DFT results

When a single Al adatom on suspended graphene containing a triple vacancy is calculated with rev-vdW-DF2 on r2SCAN+rVV10 geometries (remark: the same calculation in r2SCAN+rVV10 missed its lab check), the binding energy at the global-minimum site with respect to the free atom, positive if bound is 5.81 eV, the energy at the top of the pass-through barrier, relative to the atom far from the sheet is -5.64 eV, the energy at the most stable site relative to an adatom on the pristine sheet is -4.67 eV and the energy of the penetration transition state referenced to the adatom on the pristine sheet is -4.49 eV.